{"formula": "amorphous InGaZnO4 with a low mass density of 4.75 g cm⁻³", "case": "O atom (neighbours Ga at 1.85 Å (which has 4 O), Zn at 1.89 Å (3 O), In at 2.27 Å (4 O); 3.57 Å from the defect) at an O vacancy holding one H (charge 0; as H on metal; the missing O was bonded to 2 In and 1 Ga; nearest metals Ga at 1.7 Å, In at 2.7 Å, Zn at 3.3 Å, Ga at 3.3 Å and In at 3.4 Å)", "xc": "LAK on r²SCAN geometries", "remark": "not checked against measurements; a learned potential made the glass", "isotropic component of the ¹⁷O hyperfine tensor [MHz]": -71.4, "oxygen-17 principal hyperfine parameter A of smallest magnitude [MHz]": -60.8, "principal ¹⁷O HFCC (middle in magnitude) [MHz]": -61.7, "¹⁷O hyperfine principal value (largest in magnitude) [MHz]": -91.6}